According to PBEsol, 20-nm-thick silicon with 4×10²⁰ P atoms/cm³ on a wafer with 1×10¹⁸ In atoms/cm³ following heat treatment at 1250 °C for 0.008 s has a sheet resistance (R_sh) of 217 Ω/sq and an active doping level at the surface of 34.8 10¹⁹ cm⁻³.